## Al/Ir-terminated IrAl(110) with adsorbed IrH(PF₃)₂
rev-vdW-DF2 results
shortest Ir–Al bond length between adsorbate and surface: 2.54 angstrom
nearest-neighbour distance from adsorbate Ir to surface Ir: 2.71 angstrom
shortest H–Ir bond length between adsorbate and surface: 1.71 angstrom
adsorbate Ir–P bond length: 2.17 angstrom
longest intra-adsorbate F-P bond length: 1.59 angstrom
adsorbate Ir–H bond length: 1.87 angstrom